Calculated properties

* VO(OH) [Pnma]: r²SCAN+U density ρ 3.96 g cm⁻³, energy relative to competing phases -12 meV per atom [observed: density 4 g/cm³ (montroseite)]